How well do first-principles methods describe rock-salt EuSe?

### C44
| source | value | notes |
|---|---|---|
| r²SCANh | 24.1 GPa | calculated |
| optB88-vdW | 22.4 GPa | calculated |
| revPBE | 22 GPa | calculated |
| vdW-DF3-opt2 | 22.7 GPa | calculated |
| rVV10 | 21.9 GPa | calculated |
| DFT (PBE) | 22.5 GPa | calculated |
| PBE0 | 23.1 GPa | calculated |
| rev-vdW-DF2 | 22.6 GPa | calculated |
| DFT (PBEsol) | 23.6 GPa | calculated |
| hybrid DFT (HSE06) | 23 GPa | calculated |
| DFT (r2SCAN) | 24.3 GPa | calculated |
| DFT-LDA | 24.9 GPa | calculated |
| BEEF-vdW | 21.7 GPa | calculated |
| vdW-DF2 | 21.4 GPa | calculated |
| measured | 22.8 GPa | cubic, 77 K |